Formula, Symmetry, Case, Functional, Remark, Result
"HCOO* on C6H6-precovered Mo(110), 1.7 C6H6 nm⁻²", -, supercell area of 1.75 nm², rev-vdW-DF2, -, minimum adsorbate–surface O–Mo distance 2.17 Å; minimum adsorbate–surface C–Mo distance 2.25 Å; intra-adsorbate O–C bond length 1.37 Å; intra-adsorbate C–H bond length 1.10 Å
wurtzite GaN, P63mc, "Cd on Ga's site next to Sc on Ga's site, charge 0, spin 1/2, about Cs symmetry, nucleus: Ga with 4 N at 1.94 to 1.95 Å, 4.37 Å from the atom with the most spin, mean of 2 alike", PBEsol on HSE06 geometries, the isotropic part lacks core polarization, "A_iso(⁶⁹Ga) -9.77 MHz; b(⁶⁹Ga) (axial hf term, A∥ = a + 2b) 0.76 MHz"
cluster of 4 cobalt atoms on hydroxylated monoclinic HfO2(-111) with terminal and bridging OH densities of 2.3 and 2.3 per nm², -, "most stable cluster geometry obtained, surface reaction not included", HSE06+D3(BJ)//r²SCAN+rVV10, the same calculation in r2SCAN+rVV10 missed its lab check, "average adatom–adatom binding energy per atom of the cluster, isolated-adatom reference (positive = attractive) 0.94 eV; energy released per atom on forming the adsorbed cluster from free gas-phase atoms (positive if exothermic) 2.26 eV; fragmentation energy into adsorbed clusters of 2 and 2 atoms 0.89 eV"
(CH3)3CNH2(ads) → CH3C(CH2)(CH3)NH2(ads) + H(ads) on Ru(0001) at a Cl precoverage of 5.9 nm⁻², -, supercell area of 1.02 nm², harmonic transition-state theory on optB88-vdW//rev-vdW-DF2, "the same calculation in rev-vdW-DF2 missed its lab check on clean surfaces' barriers; may be too fast, as any rise to the separated fragments isn't counted", decadic logarithm of the forward rate coefficient in s⁻¹ at 200 °C 3.0; decadic logarithm of the forward rate coefficient in s⁻¹ at 300 °C 4.6; decadic logarithm of the forward rate coefficient in s⁻¹ at 400 °C 5.7
w-aluminium nitride, -, "cobalt dopant on an aluminum site (Co(Al)), charge 0, spin 2, about Cs symmetry, nucleus: Al with 4 N at 1.89 to 1.91 Å, 3.06 Å from the atom with the most spin", HSE, the isotropic part lacks core polarization, principal ²⁷Al hyperfine coupling of smallest magnitude 2.10 MHz; ²⁷Al principal hyperfine constant Aii (middle in magnitude) 2.62 MHz; ²⁷Al principal hyperfine constant Aii (largest in magnitude) 4.95 MHz
amorphous indium zinc oxide with an atomic In:Zn ratio of 1:2, -, "O atom (bonded to 4 Zn at 1.95 to 2.10 Å), defect-free, melt-quenched sample 6", LAK on r²SCAN geometries, such values missed their lab check; a learned potential made the glass, electric quadrupole coupling constant C_Q of the O-17 nucleus 1.83 MHz
"SiO2(101) (α-cristobalite, 4.9 single silanols/nm²)", -, "reaction Zr-O-H* + LaCp3 → Zr-O-La(C5H5)2* + CpH (next cycle's ligand exchange; following O-H* + ZrCl4 → O-ZrCl3* + HCl and then O-ZrCl3* + H2O → O-ZrCl2(OH)* + HCl and then O-ZrCl2(OH)* + H2O → O-ZrCl(OH)2* + HCl and then O-ZrCl(OH)2* + H2O → O-Zr(OH)3* + HCl; the grafted Zr is bonded to one O and one OH of the surface), cell area 1.63 nm²", HSE06-D3(BJ)//r²SCAN+rVV10, r2SCAN+rVV10 missed its lab check on barriers, "ΔE‡ relative to the adsorbed reactants 0.75 eV; transition-state energy relative to the separated reactants -0.79 eV; reverse barrier height measured from the adsorbed product state 0.63 eV; overall activation energy (maximum energy increase from any state to any later state, including desorption) 0.87 eV"
superlattice of alternating (111) layers of perovskite BaTiO3 and BaSnO3, -, "3/1 stacking of cation planes, stress-free, space group C2, pseudocubic axes a ≤ b ≤ c, single domain, 0 K, fixed strain", GGA-PBEsol, "the same calculation in r2SCAN+rVV10 missed its lab check; a very soft mode makes the permittivity uncertain normal to the layers; functionals disagree on whether it's polar; the cell is polar, so this may be a frozen ferroelectric's response", orientationally averaged static dielectric constant 313; static permittivity ε⊥ perpendicular to the layers 123; static dielectric constant along a 720; εb(0) 111; static dielectric constant along c 111
diamond cubic elemental silicon, Fd-3m, "pair made of substitutional gallium and interstitial manganese (Ga(Si)–Mn(i)), charge 0, spin 2, about Cs symmetry, nucleus: Mn with 9 Si at 2.45 to 2.80 Å and 1 Ga at 2.49 Å, part of the defect and with the most spin", HSE, not checked against measurements, CQ(⁵⁵Mn) -29.4 MHz; asymmetry parameter η 0.29
platinum dialuminide (PtAl2), Fm-3m, "Br(i) migration, resting state: Br_Pt + kicked-out Pt", RPBE on rescaled r²SCAN geometries, "not checked against measurements; the lowest interstitial has a host atom off its site, which may take a high barrier to reach; in the undisturbed crystal it would dissolve less, bind to vacancies much more strongly and perhaps move faster; reaching this path from the most stable site may cost more", 3D migration energy barrier Em without zero-point correction 2.28 eV; migration energy Em for three-dimensional diffusion including r2SCAN ZPE 2.28 eV
amorphous In-Ga-Zn oxide (In:Ga:Zn = 1:1:4), -, "O atom (bonded to 1 In, 1 Ga and 1 Zn; to 1 In, 1 Ga and 2 Zn without the defect; 2.86 Å from the defect) at an O vacancy holding one H (charge +1; as H on metal; the missing O was bonded to 1 In and 2 Zn; nearest metals Zn at 1.7 Å, Zn at 1.7 Å, Zn at 2.8 Å, In at 3.0 Å and In at 3.3 Å)", HSE06 on r²SCAN geometries, such values missed their lab check; a learned potential made the glass; includes a lasting rearrangement of the glass, electric quadrupole coupling constant C_Q of the O-17 nucleus 3.60 MHz
diamond-cubic Ge, Fd-3m, "Y on Ge's site, at the measured lattice, charge 0, spin 1/2, about C3v symmetry, nucleus: Y with 10 Ge at 2.69 to 3.58 Å, part of the defect, 3.58 Å from the atom with the most spin", r²SCAN on HSE06 geometries, this charge is never the stable one; probably depends on the cell's size; sensitive to the k-mesh, site spin magnetisation (Voronoi-cell integration) 0.012 electrons
"ZnS(110) (B3 structure) with a partially dissociated H2S layer (1:1 with surface Zn, one-third present as SH + H)", -, "band of the S-H stretch of weakly hydrogen-bonded SH bonded to Zn (one mode per cell), 1.2 nm² surface cell", r²SCAN+rVV10, -, harmonic frequency 2567 1/cm; ν̃_harm with H replaced by ²H 1843 1/cm
*CH3OH → *CH3O + *H on the Hf/N-terminated HfN(100) facet, -, -, optB88-vdW//rev-vdW-DF2, not checked against measurements, ΔE of reaction with adsorbates at infinite separation -1.56 eV
acid hydrolysis by H3O⁺ of the Si–H bond of the silicon model cluster Si(SiH3)F2–H in water, -, "3 additional explicit water molecules, 1 M etchant, associative mechanism", PBE0-D3(BJ)/SMD//B3LYP-D4, "this method missed its lab check; probably too high, as the hydronium must stay beside the bond", Gibbs free energy of activation ΔG‡ at 25 °C for the greatest climb from the reactants or any previously reached minimum 90.8 kJ/mol; log10(k_Eyring/s⁻¹) per bond at 25 °C with 1 mol/L etchant -3.1
a-InGaZnO4 functionalized with OH at 6.9 groups/nm², -, "N atom (in C6H19N3OTa; bonded to 2 C and Ta, and to Ga of the surface) of the adsorbed product of the step O-Ta(NMe2)4* + H2O → O-Ta(NMe2)3(OH)* + HNMe2 (earlier: Ta(NMe2)5 binds at O-H and loses NMe2 as HNMe2), adsorbate coverage of 0.86 per nm²", r²SCAN on r²SCAN+rVV10 geometries, "one small patch, and a learned potential made the glass; the surface is metastable, as it has a lower form; the product may have lower forms", "net Bader charge of the nitrogen atom in the ground state -1.24 e; Q_Bader of N (final state, incl. core-hole charge) -1.19 e; core-hole-induced increase in the adsorbate's Bader electron count (overestimates CT) 0.25"
one Re atom on free-standing monolayer 1H-WS2 with a vacancy of one W and three of its S neighbours (cut from the upper face), -, -, RPBE on r²SCAN+rVV10 geometries, the same calculation in r2SCAN+rVV10 missed its lab check, "Eb at the lowest-energy site, relative to the free atom (positive = bound) 7.83 eV; energy at the most stable site relative to an adatom on the pristine sheet -7.39 eV"
the reaction SiH2I2* → SiHI2* + H* on Co/Si-terminated CoSi(100) precovered with 20.5 Co per nm², -, 1.17 nm² cell, RPBE//rev-vdW-DF2, the saddle is mainly another motion than the bond's breaking; it binds differently on the clean surface; the clean surface's value is doubtful; further bonds break past the saddle, "change in apparent activation energy relative to the clean surface, both measured from the gas phase 0.68 eV"
WC, P-6m2, "WC-type structure, under a constant hydrostatic tension of 2 GPa, in shear on (0001) along [1-100], other stresses relaxed, stress and strain counted from the hydrostatic state", r²SCAN, -, "lowest phonon frequency at 14% shear strain (small-supercell wavevectors, translational modes excluded, negative if imaginary) 3.89 THz"
rutile germanium(IV) oxide, P4_2/mnm, "Br(i) migration, path: the lowest for long-range travel, charge -1", GGA-PBEsol, a rival form or path lies close; not checked against measurements, "ΔP_min, lowest principal value of the transition-state elastic dipole tensor less the orientational average of the ground-state one (P > 0 for expansion) -10.3 eV; intermediate principal component of the activation elastic dipole, saddle point minus orientation-averaged ground state (positive if it expands the crystal) 3.8 eV; ΔP_max, largest principal elastic dipole of the transition state after subtracting the orientation-averaged ground-state dipole (positive for dilatation of the crystal) 5.0 eV"
lone Os adatom at a B-type step edge on the Os(0001) surface, -, -, r²SCAN+rVV10, -, distance to the closest Os atom at the foot of the step 2.49 Å; Bader atomic charge at the step foot -0.14 e; magnitude of the Hirshfeld-partitioned spin moment at the step foot 0.67 μB
adsorbate-free Ir(111), -, "band of the C-H stretch of CH3 bonded to N (the highest in wavenumber of 3 such; 2 modes per cell) at the reacting site before the step NMe2* + H* → HNMe2 (earlier: HNMe2 dissociates at a bond to H), 1.0 nm² surface cell", GGA-PBEsol, not checked against measurements, "integrated IR absorption intensity per cell, polarised along the surface normal 25 km/mol"
the reaction Rh(C2H4)2(acac)* → Rh(CH3C(O)CHC(CH2)O)(C2H4)2* + H* on Rh(111) precovered with 10.2 O per nm², -, "1.57 nm² cell, acac: acetylacetonate", harmonic transition-state theory on RPBE//rev-vdW-DF2, "includes a transfer of charge that depends on the cell, and is probably overstated; may be too fast, as any rise to the separated fragments isn't counted; the reactant is unbound in this method, so this means little", decadic logarithm of the forward rate coefficient in s⁻¹ at 200 °C -3.0; decadic logarithm of the forward rate coefficient in s⁻¹ at 300 °C -0.3; decadic logarithm of the forward rate coefficient in s⁻¹ at 400 °C 1.6
Ni5Al3, Cmmm, "Al lattice sites left vacant at random, 17% of Al sites or 6.2 defects per 100 total sites, initial magnetic moments parallel", GGA-PBEsol, -, "RMS atomic displacement from lattice sites 0.17 Å; ε₁,max over all cells, relative to the perfect crystal at equal volume, ±2 points 1.3 %"
cubic Y2O3, Ia-3, "Al on Y's site next to a vacancy of O, charge -1, spin 1/2, on the Y site with 6 O at a mean 2.28 Å, about C1 symmetry, nucleus: Y with 5 O at 2.15 to 2.37 Å, 3.62 Å from the atom with the most spin", HSE, -, site spin magnetisation (Voronoi-cell integration) 0.089 electrons; spin-up minus spin-down s occupation in the atom's PAW sphere 0.005 electrons; PAW-sphere p spin population of the atom 0.020 electrons; Nd↑ − Nd↓ in the atom's PAW sphere 0.026 electrons; Nf↑ − Nf↓ in the atom's PAW sphere 0.002 electrons
the reaction AlH(CH3)2* → Al(CH3)2* + H* on Al/Ni-terminated NiAl(110) precovered with 3.0 Me-amd per nm², -, "1.64 nm² cell, Me-amd: N,N'-dimethylacetamidinate", optB88-vdW//rev-vdW-DF2, the same calculation in rev-vdW-DF2 missed its lab check on clean surfaces' barriers; the clean surface's cell may differ in width, "change in apparent activation energy relative to the clean surface, both measured from the gas phase 0.75 eV"
single quintuple layer of AlInSe3 in the α-In2Se3 type with Se-Al-Se-In-Se atomic sheets from the bottom, -, "reversed polarity (4-fold metal at top), cell clamped to the polar one (4-fold metal at bottom)", HSE06 on r²SCAN+rVV10 geometries, not checked against measurements, VBM with respect to the top-side vacuum level (at 0.33 of the way from Γ to M) -5.732 eV; zone-center conduction-band minimum (CBM) measured from the upper-surface vacuum level -3.554 eV
Co(0001): H2O2* → 2 OH*, -, -, r²SCAN+rVV10//rev-vdW-DF2, "the same calculation in rev-vdW-DF2 missed its lab check; only an estimate, as no saddle converged", transition-state energy relative to the adsorbed reactant 0.17 eV; transition-state energy relative to the gas-phase reactant -0.51 eV
"amorphous multicomponent oxide with In, Ga and Zn cations in a mole ratio of 5:1:6", -, "O atom (bonded to 1 In, 1 Ga and 1 Zn; 2.93 Å from the defect) at an O vacancy holding one H (charge +1; as H on metal; the missing O was bonded to 2 In and 1 Ga; nearest metals Ga at 1.8 Å, In at 2.5 Å, In at 2.5 Å, Zn at 3.2 Å and In at 3.6 Å)", HSE06 on r²SCAN geometries, such values missed their lab check; a learned potential made the glass, electric quadrupole coupling constant C_Q of the O-17 nucleus 4.97 MHz
hexagonal 2H-MoSe2 (P63/mmc) with Se sites 2.08% occupied by Br (6.7×10²⁰ dopants/cm³), -, "bulk layered structure, superlattice of neutral dopant atoms, dopant-free r2SCAN+rVV10 cell parameters", r²SCAN on r²SCAN+rVV10 geometries, the same calculation in HSE06 missed its lab check, "SOC-induced change in the optical effective mass (undoped host, rigid-band approximation, same electron concentration) 0.0 %"
gas-phase formation of Si(NH2)4 and CH3OH from Si(NH2)3(OCH3) and NH3 by protonolysis, -, -, PW6B95-D3(BJ)//ωB97X-D3(BJ), -, enthalpy of reaction at 298 K 48.3 kJ/mol
"TiN(100) surface carrying 11.2 adsorbed sulfur atoms per nm², with no adsorbates beforehand", -, 0.71 nm² supercell, r²SCAN+rVV10, "a rebuilt layer, which a real surface needn't reach; from a provisional projection", "baseline mean ICOHP per surviving Ti–N back bond, prior to modification, surface Ti that goes on to bond 3 added S -3.39 eV; mean ICOHP of the intact Ti–N back bonds after modification, for surface Ti bonded to 3 added S -3.60 eV"